{"formula": "bare TiN(100)", "case": "reaction [C8H17S]* + Mo(CO)6 → [C8H17S]Mo(CO)5* + CO at a full inhibitor layer of 1-octanethiol (bound by OctSH → C8H17S* + ½ H2; 5.6 per nm²), less one molecule per cell,, 1.78 nm² cell, gas at 10 Pa", "xc": "transition-state theory on optB88-vdW//r2SCAN+rVV10", "remark": "not checked against measurements; from a constrained structure, not a true saddle; the reference layer relaxed to a lower form; with estimated vibrations", "log10 of the reaction probability at 250 °C": -32.3}
{"formula": "methylated amorphous SiO2 (a model of SiOCH), with 2.8 Si-CH3 and 1.4 OH per nm²", "case": "reaction AlH3(NMe3) → AlH3* + NMe3 (AlH3(NMe3) = trihydrido(trimethylamine)aluminium) at a full inhibitor layer of (dimethylamino)trimethylsilane (bound by SiMe3(NMe2) + H* → SiC3H9* + C2H7N; 0.7 per nm²), 1.45 nm² cell, gas at 10 Pa", "xc": "transition-state theory on HSE06-D3(BJ)//r2SCAN+rVV10", "remark": "not checked against measurements; no saddle was found; one patch of a glass that a learned potential made; the products lie above the transition state; the slab may have a lower form; with estimated vibrations", "log10 of the reaction probability at 250 °C": -7.2}